WAu5 (Cmmm) by PET-OMAD-S (machine-learned potential) -> modulus of rigidity (Hill average) 35.48 GPa, polycrystalline Young's modulus (Hill) 100.2 GPa, Poisson's ratio (Voigt–Reuss–Hill average) 0.412, speed of sound (longitudinal, polycrystalline) 3.501 km/s, transverse acoustic velocity v_T in polycrystalline form 1.352 km/s, θ_D from elastic constants 178.7 K
CuMo3 (Pm-3n) by PET-OMat-S (machine-learned potential) -> modulus of rigidity (Hill average) 50.43 GPa, polycrystalline Young's modulus (Hill) 139.5 GPa, second-order elastic constant C11 317.2 GPa, second-order elastic constant C12 139.8 GPa, second-order elastic constant C44 33.91 GPa, Poisson's ratio (Voigt–Reuss–Hill average) 0.383
AlHgAsSe (R3m) by SevenNet-0+D3(BJ) (machine-learned potential) -> modulus of rigidity (Hill average) 18.27 GPa, polycrystalline Young's modulus (Hill) 49.58 GPa, second-order elastic constant C11 79.52 GPa, second-order elastic constant C12 41.27 GPa, second-order elastic constant C13 43.59 GPa, second-order elastic constant C33 109.0 GPa
Zn4SSe2Te (P-4m2) by PET-MAD-S 1.6 (machine-learned potential) -> modulus of rigidity (Hill average) 30.34 GPa, polycrystalline Young's modulus (Hill) 77.86 GPa, second-order elastic constant C11 107.3 GPa, second-order elastic constant C12 26.32 GPa, second-order elastic constant C13 47.03 GPa, second-order elastic constant C33 83.81 GPa
GaPd2Mg (Cmcm) by PET-OMat-S (machine-learned potential) -> modulus of rigidity (Hill average) 25.27 GPa, polycrystalline Young's modulus (Hill) 70.65 GPa, Poisson's ratio (Voigt–Reuss–Hill average) 0.398, speed of sound (longitudinal, polycrystalline) 4.253 km/s, transverse acoustic velocity v_T in polycrystalline form 1.751 km/s, θ_D from elastic constants 236.8 K
GaIn2Ru6Nb3 (Immm) by PET-OMAD-S (machine-learned potential) -> modulus of rigidity (Hill average) 108.5 GPa, polycrystalline Young's modulus (Hill) 280.1 GPa, highest zone-center phonon frequency of the computed cell 244.5 cm-1, excess enthalpy over a mechanical mixture of Fm-3m NbRu2Ga and Fm-3m NbRu2In 4.835 meV/atom, Poisson's ratio (Voigt–Reuss–Hill average) 0.290, speed of sound (longitudinal, polycrystalline) 5.842 km/s
ZnHgSeTe (P3m1) by Stillinger-Weber (force field) -> modulus of rigidity (Hill average) 18.22 GPa, polycrystalline Young's modulus (Hill) 49.05 GPa, second-order elastic constant C11 76.08 GPa, second-order elastic constant C12 41.13 GPa, second-order elastic constant C13 39.18 GPa, second-order elastic constant C33 86.56 GPa
In4V2Hf (I4/mmm) by PET-OMAD-S (machine-learned potential) (remark: doubtful: the cell is unstable against strain in DFT) -> modulus of rigidity (Hill average) 47.82 GPa, polycrystalline Young's modulus (Hill) 126.0 GPa, second-order elastic constant C11 161.9 GPa, second-order elastic constant C12 129.4 GPa, second-order elastic constant C13 61.40 GPa, second-order elastic constant C33 209.9 GPa
W2Ta2CN3 (Pm) by MACE-MPA-0 (machine-learned potential) -> modulus of rigidity (Hill average) 137.0 GPa, polycrystalline Young's modulus (Hill) 364.7 GPa, Poisson's ratio (Voigt–Reuss–Hill average) 0.331, speed of sound (longitudinal, polycrystalline) 5.929 km/s, transverse acoustic velocity v_T in polycrystalline form 2.981 km/s, θ_D from elastic constants 453.8 K
TaRhNi2 (P4/mmm) by PET-OMAD-S (machine-learned potential) -> modulus of rigidity (Hill average) 110.0 GPa, polycrystalline Young's modulus (Hill) 284.6 GPa, second-order elastic constant C11 362.6 GPa, second-order elastic constant C12 192.7 GPa, second-order elastic constant C13 161.1 GPa, second-order elastic constant C33 327.4 GPa
Sn2InAu (P4mm) by PET-OMAD-S (machine-learned potential) -> modulus of rigidity (Hill average) 5.87 GPa, polycrystalline Young's modulus (Hill) 17.07 GPa, second-order elastic constant C11 75.64 GPa, second-order elastic constant C12 59.15 GPa, second-order elastic constant C13 53.04 GPa, second-order elastic constant C33 69.44 GPa
LiAgSc2S4 (I-4) by PET-MAD-S 1.6 (machine-learned potential) -> modulus of rigidity (Hill average) 10.04 GPa, polycrystalline Young's modulus (Hill) 28.04 GPa, second-order elastic constant C11 51.49 GPa, second-order elastic constant C12 39.47 GPa, second-order elastic constant C13 42.33 GPa, second-order elastic constant C33 56.44 GPa
ordered Ge3.5Si1.5C2 (R3m) by PET-MAD-S 1.6 (machine-learned potential) -> modulus of rigidity (Hill average) 66.32 GPa, polycrystalline Young's modulus (Hill) 164.5 GPa, second-order elastic constant C11 182.6 GPa, second-order elastic constant C12 40.56 GPa, second-order elastic constant C13 66.22 GPa, second-order elastic constant C33 262.2 GPa
HfPbO4 (Cmmm) by PBEsol -> modulus of rigidity (Hill average) 73.84 GPa, polycrystalline Young's modulus (Hill) 194.4 GPa, Poisson's ratio (Voigt–Reuss–Hill average) 0.316, speed of sound (longitudinal, polycrystalline) 5.406 km/s, transverse acoustic velocity v_T in polycrystalline form 2.802 km/s
Mg4Ba2P2SbAs (I4mm) by SevenNet-l3i5 (machine-learned potential) -> modulus of rigidity (Hill average) 11.87 GPa, polycrystalline Young's modulus (Hill) 32.07 GPa, second-order elastic constant C11 66.48 GPa, second-order elastic constant C12 22.11 GPa, second-order elastic constant C13 22.56 GPa, second-order elastic constant C33 55.59 GPa
Sb3AlN3P (P3m1) by MACE-MPA-0 (machine-learned potential) (remark: doubtful: it relaxed to a cell whose proportions differ from the given one's by over 8%) -> modulus of rigidity (Hill average) 11.00 GPa, polycrystalline Young's modulus (Hill) 29.40 GPa, second-order elastic constant C11 93.34 GPa, second-order elastic constant C12 44.49 GPa, second-order elastic constant C13 12.94 GPa, second-order elastic constant C33 22.15 GPa